With GGA-PBEsol, we obtain for Li₃CrH₆ (lithium chromium hydride) (space group C2/m, no. 12) a mean atomic volume of 8.0 Å3/atom. Calculations on Lu₂AsTe (space group P-6m2, no. 187) with r²SCAN yield a mean atomic volume of 25.3 Å3/atom. With r²SCAN, we obtain for TiSi (space group Cmmm) (+1.5% uniaxial strain along [001]) a mean atomic volume of 14.4 Å3/atom. With HSE, we obtain for YAu2Al (space group Fm-3m) a mean atomic volume of 19.6 Å3/atom. Calculations on Hg3Zn5S6Te2 (space group P3m1) with GGA-PBEsol yield a mean atomic volume of 23.6 Å3/atom. With r²SCAN, we obtain for the Co-Ga-Al compound Co₄Ga₃Al (space group R-3m, no. 166) (at 6 GPa) a mean atomic volume of 11.1 Å3/atom. With PET-OMAD-S (machine-learned potential), we obtain for Ge₃Si₄C₃ (space group Cm, no. 8) (+1% biaxial strain in the (100) plane) a mean atomic volume of 14.3 Å3/atom. Calculations on MgCuP (magnesium copper phosphide) (space group P4/nmm, no. 129) with PET-OMat-S (machine-learned potential) yield a mean atomic volume of 15.2 Å3/atom.